Ac₄O₂S₃F₂ (P-3m1, No. 164), at a temperature of 300 K
functional: r²SCAN
lattice thermal conductivity: 4.3 W/(m K)
isotopically pure lattice thermal conductivity: 4.3 W/(m K)
lattice thermal conductivity in 100 nm grains: 2.9 W/(m K)
lattice thermal diffusivity: 2.5 mm²/s
isochoric heat capacity: 1.73 MJ/(m³ K)
heat capacity weighted anharmonic linewidth percent of frequency: 2.0

Sr₂MgH₆ (P-3m1, No. 164), hole carriers
functional: r²SCAN with spin–orbit coupling
highest power factor over relaxation time (300 K): 20 ×10¹⁰ W/(m K² s)
highest power factor over relaxation time (600 K): 38 ×10¹⁰ W/(m K² s)
highest power factor over relaxation time (900 K): 58 ×10¹⁰ W/(m K² s)

LiNb3O8 (Cmcm)
functional: r²SCAN
highest phonon frequency: 1021 cm-1
highest longitudinal phonon frequency at gamma: 1021 cm-1

ZnSnSbP (Cc, No. 9)
functional: r²SCAN
band gap's slope at 300 K (by vibrations at a fixed lattice): -0.21 meV/K
band gap's zero point shift (by vibrations at a fixed lattice): -28 meV
band gap's shift at 300 K (by vibrations at a fixed lattice): -75 meV

Ba₃CaSn₂O₆ (P-3m1, No. 164), electrons as charge carriers
functional: HSE06 with spin–orbit coupling
highest power factor over relaxation time (with a coefficient of at least 100 microvolt per K, 300 K): 9.1 ×10¹⁰ W/(m K² s)

MgCd7O8 (P3m1)
functional: r²SCAN
mean electronic permittivity: 5.64

Cu₂MgS₂ (P-3m1, No. 164), hole carriers
functional: r²SCAN with spin–orbit coupling
highest power factor over relaxation time (300 K): 13 ×10¹⁰ W/(m K² s)
highest power factor over relaxation time (600 K): 29 ×10¹⁰ W/(m K² s)
highest power factor over relaxation time (900 K): 58 ×10¹⁰ W/(m K² s)

BaAu₂SnS₄ (C222₁, No. 20), hole carriers
functional: HSE06 with spin–orbit coupling
Seebeck coefficient at 300 K (doping 1e+18 per cm³): 408 μV/K
Seebeck coefficient at 300 K (doping 1e+19 per cm³): 217 μV/K
Seebeck coefficient at 300 K (doping 1e+20 per cm³): 69 μV/K

BaAl₂Si₂ (I4/mmm, No. 139)
functional: r²SCAN with spin–orbit coupling
remark: The undoped crystal's own electrons and holes change the coefficient by 10 μV/K or more up to 10²¹ per cm³ at 300 K, up to 10²¹ at 600 K and up to 10²¹ at 900 K, and the second set's often at heavier doping and lower temperature too. Those values hang on the overlap, and on giving electrons and holes the same relaxation time. r2SCAN can close a real gap. HSE06 gives these bands no gap
undoped Seebeck coefficient (300 K): 2 μV/K
undoped Seebeck coefficient (600 K): 2 μV/K
undoped Seebeck coefficient (900 K): 3 μV/K

monoclinic Sr₂ZnWO₆, electrons as charge carriers
functional: HSE06 with spin–orbit coupling
Seebeck coefficient at 300 K (doping 1e+18 per cm³): -681 μV/K
Seebeck coefficient at 300 K (doping 1e+19 per cm³): -483 μV/K
Seebeck coefficient at 300 K (doping 1e+20 per cm³): -295 μV/K
Seebeck coefficient at 300 K (doping 1e+21 per cm³): -141 μV/K

Ru (P6₃/mmc, No. 194)
functional: r²SCAN
highest phonon frequency: 251 cm-1
mean phonon frequency: 174 cm-1
Debye temperature of the mean phonon frequency: 334 K
widest phonon gap: 0 cm-1
zero point energy: 32.4 meV/atom
isochoric specific heat at 298 K: 0.232 J/(g K)
expt.: Ru (hexagonal, P63/mmc): Debye temperature 600 K (approximate)

olivine-type Ca₂GeS₄, hole carriers
functional: r²SCAN with spin–orbit coupling
Seebeck coefficient at 300 K (doping 1e+18 per cm³): 669 μV/K
Seebeck coefficient at 300 K (doping 1e+19 per cm³): 471 μV/K
Seebeck coefficient at 300 K (doping 1e+20 per cm³): 275 μV/K
Seebeck coefficient at 300 K (doping 1e+21 per cm³): 89 μV/K

RbLaTa2O7 (P4/mmm)
functional: r²SCAN
hole Frohlich coupling: 7.77
mean longitudinal polar phonon: 54 meV

MgAg₄Zn₄ (I4/mmm, No. 139)
functional: r²SCAN
phonon energy below which half of the resistivity at 77 K lies: 9.8 meV

MnSiO3 (P21/c)
functional: r²SCAN+U
rms displacement along one axis at 0 K (Mn): 0.046 Å
rms displacement along one axis at 0 K (Si): 0.041 Å
rms displacement along one axis at 0 K (O): 0.057 Å

Zn3Al2S6 (R3)
functional: r²SCAN
mean longitudinal polar phonon: 42 meV